Simulation summary

formula  symmetry  case  functional  remark  result
gaseous PH2(NH2)  -  name: aminophosphine  ωB97M-V//ωB97X-D3(BJ)  -  P 3p share of the orbital emptied by vertical ionization 68 %; P 3s share of the orbital emptied by vertical ionization 15 %; H 1s share of the orbital emptied by vertical ionization 11 %; N 2p share of the orbital emptied by vertical ionization 4 %; root-mean-square radius of the orbital emptied by vertical ionization 1.4 Å
AlN (wurtzite), Sc content 33.3% of cation sites  -  (0001) film at +3% biaxial strain, one quasi-random Al32Sc16N48 cell  r²SCAN  the same calculation in r2SCAN+rVV10 missed its lab check  optical permittivity perpendicular to c 5.03; optical permittivity along c 5.34
RuAl  Pm-3m  (3 -1 1) surface, unreconstructed, vicinal to Al-ended (100), third lowest-energy edge termination in PBEsol at midway chemical potentials, whose least coordinated atom is Al with 7 neighbours, with 1 fewer Al atom per period than the crystal and its terraces would have  GGA-PBEsol  not checked against measurements  surface energy (chemical potentials midway between the pure elements' limits) 2.55 J/m²
gaseous As(vinyl)3⁺  -  doublet, cation of: trivinylarsine  ωB97X-D3(BJ)  -  shortest As-C distance (center to ligand) 1.877 Å; longest As-C distance (center to ligand) 1.889 Å; smallest C-As-C angle 112 degrees; largest C-As-C angle 114 degrees
hexagonal Ti  No. 194  interstitial boron (B_i) diffusion, in the slowest direction, along [001]  r²SCAN+rVV10 + harmonic transition-state theory on rescaled r²SCAN geometries and vibrations  the same calculation in r2SCAN missed its lab check on diffusivities  log10 of the diffusivity in m²/s (100 °C) -24.7; log10 of the diffusivity in m²/s (400 °C) -16.2; log10 of the diffusivity in m²/s (800 °C) -12.2; activation energy of diffusion (Arrhenius slope at 400 °C) 1.42 eV; log10 of the diffusion prefactor D0 in m²/s (400 °C) -5.5
ScNi2Si2  I4/mmm  -  RPBE  not checked against measurements  Fermi surface area summed over both spins 32.5 Å⁻²; mean Fermi velocity 4.53 ×10⁵ m/s; density of states at the Fermi level 0.731 states/(eV atom)
wurtzite GaN  P63mc  interstitial Ir, in its lowest form at each charge  HSE  not checked against measurements  change in formation energy at a hydrostatic volume change of -1.5% (charge 0) 435 meV; change in formation energy at a hydrostatic volume change of +1.5% (charge 0) -420 meV; change in formation energy at -2% biaxial strain in the (001) plane (charge 0) 878 meV; change in formation energy at +2% biaxial strain in the (001) plane (charge 0) -851 meV; change in formation energy at -1% strain under uniaxial stress along [100] in the most favourable orientation (charge 0) 86 meV; change in formation energy at +1% strain under uniaxial stress along [100] in the most favourable orientation (charge 0) -186 meV
TiO2 in the anatase structure  -  (001) film clamped to the lattice of CaRuO3, space group I41/amd, the ideal anatase cell's axes a ≤ b, single domain at 0 K and fixed strain  DFT-LDA  the same calculation in r2SCAN+rVV10 missed its lab check  mean static permittivity 51.5; static permittivity normal to the film 27.2; static permittivity along a 63.7; static permittivity along b 63.7; static permittivity along c 27.2